When ordered Ba₃In₀.₅Ga₀.₅O₅ (space group I-42m) is calculated with MACE-MPA-0 (machine-learned potential) (remark: doubtful: the cell and its end members may not have kept one structure), the energy relative to the composition-weighted average of Ba₃GaO₅ and Ba₃InO₅ in their I4/mcm forms is 5.853 meV/atom.